Simulation summary

We ran HSE on kesterite Cu2ZnSiSe4 and found that its calculated smallest direct band-gap energy E_g,dir is 1.93 eV. In the lab, Cu2ZnSiSe4 (wurtz-stannite, Pmn21) shows a smallest direct gap of 2.35 eV (300 K).
We ran HSE on SrZnSn2O6 (P-31m, trigonal) and found that its calculated smallest direct band-gap energy E_g,dir is 4.26 eV, its mass density is 5.48 g/cm³ and its energy relative to competing phases is 57 meV atom⁻¹.
When ScOCl (R-3m, rhombohedral) is calculated with HSE, the calculated smallest direct band-gap energy E_g,dir is 5.98 eV.
We ran HSE on BiCuS2 (R-3m, rhombohedral) and found that its calculated smallest direct band-gap energy E_g,dir is 1.62 eV, its mass density is 6.97 g/cm³ and its energy relative to competing phases is 127 meV atom⁻¹. As measured, BiCuS2 (Pnma) has a band gap of 1.65 eV. As measured, BiCuS2 (emplectite, Pnma) has a density of 6.38 g/cm³ (298 K).
We ran HSE on FrLi(N3)2 (I-42d, tetragonal) and found that its calculated smallest direct band-gap energy E_g,dir is 5.71 eV.
We ran HSE on K2TeI2Cl4 (I4/m, tetragonal) and found that its calculated smallest direct band-gap energy E_g,dir is 2.85 eV.
We ran HSE on Lu(IO3)(OH)2 (P1) and found that its calculated smallest direct band-gap energy E_g,dir is 5.48 eV.
When NaMgAlF6 (R3, rhombohedral) is calculated with r²SCAN, the calculated smallest direct band-gap energy E_g,dir is 8.23 eV.
When BeP2N4 (Fd-3m) is calculated with HSE, the calculated smallest direct band-gap energy E_g,dir is 5.31 eV, the mass density is 4.04 g/cm³ and the energy relative to competing phases is 228 meV atom⁻¹.
When AuCl (I41/amd, tetragonal) is calculated with HSE, the calculated smallest direct band-gap energy E_g,dir is 2.38 eV.
We ran HSE on NaI3Br3 (Cm, monoclinic) and found that its calculated smallest direct band-gap energy E_g,dir is 1.88 eV.
We ran HSE on 6H-RbMgCl3 (P63/mmc) and found that its calculated smallest direct band-gap energy E_g,dir is 6.32 eV.
When double perovskite Pb2MgTeO6 (R-3, rhombohedral) is calculated with HSE, the calculated smallest direct band-gap energy E_g,dir is 4.34 eV.
We ran HSE on RbNaO (P4/nmm, tetragonal) and found that its calculated smallest direct band-gap energy E_g,dir is 3.80 eV.
We ran r²SCAN on K2NiH2 (Fdd2, orthorhombic) and found that its calculated smallest direct band-gap energy E_g,dir is 0.59 eV.
When LaScSe3 (Cmcm) is calculated with HSE, the calculated smallest direct band-gap energy E_g,dir is 1.45 eV.
When Ba2SeS (R-3m) is calculated with HSE, the calculated smallest direct band-gap energy E_g,dir is 3.11 eV, the mass density is 4.62 g/cm³ and the energy relative to competing phases is 5 meV atom⁻¹.
We ran HSE on NaTlBi2Se4 (R-3m, rhombohedral) and found that its calculated smallest direct band-gap energy E_g,dir is 1.04 eV.
We ran HSE on CsAl2OF5 (I41md, tetragonal) and found that its calculated smallest direct band-gap energy E_g,dir is 7.07 eV and its mass density is 4.18 g/cm³.
When NiAsP7 (C2/m, monoclinic) is calculated with HSE, the calculated smallest direct band-gap energy E_g,dir is 1.29 eV.
We ran HSE on Tl3BiBr6 (P42/m) and found that its calculated smallest direct band-gap energy E_g,dir is 3.36 eV.
We ran HSE06+D3 on MoTeSe (P63mc, hexagonal) and found that its calculated smallest direct band-gap energy E_g,dir is 1.83 eV, its mass density is 8.07 g/cm³ and its energy relative to competing phases is 21 meV atom⁻¹.
We ran HSE on Tl2HfCl6 (Fm-3m, cubic) and found that its calculated smallest direct band-gap energy E_g,dir is 5.30 eV.
When Na2AgTaO4 (P2/c, monoclinic) is calculated with r²SCAN, the calculated smallest direct band-gap energy E_g,dir is 2.47 eV.